compound; symmetry; case; functional; remark; reduction of the lattice thermal conductivity at 300 K [%]; added thermal resistivity at 300 K [m K/kW]
4H-SiC; P63mc; Al on C's site, 4H polytype, hexagonal (h) C site, charge -1, no free-carrier scattering, 1e20 defects/cm³, averaged over directions; PBEsol (partly with r²SCAN force constants) + T-matrix and Boltzmann transport; "the same calculation in r2SCAN missed its lab check on dopants that give free carriers; the defect's scattering is probably a little low; from a small supercell, whose images affect the defect strongly"; 57; 3.1